Calculated properties

amorphous Ga-Zn oxide (Ga:Zn = 5:1), Ga atom (bonded to 4 O at 1.82 to 1.88 Å), defect-free, quenched sample 7; r²SCAN (remark: such values missed their lab check; a learned potential made the glass); ⁷¹Ga quadrupole coupling C_Q (eQV_zz/h): 14.7 MHz; EFG tensor asymmetry: 0.78
amorphous Ga-Zn oxide (Ga:Zn = 2:1), Ga atom (bonded to 4 O; 2.80 Å from the defect) at an O vacancy holding two H (charge 0; as two H on metals; the missing O was bonded to 2 Ga and 1 Zn; nearest metals Ga at 2.0 Å, Zn at 2.0 Å, Ga at 2.3 Å, Ga at 3.2 Å and Ga at 3.2 Å); LAK on r2SCAN geometries (remark: such values missed their lab check; a learned potential made the glass); ⁷¹Ga quadrupole coupling C_Q (eQV_zz/h): -19.2 MHz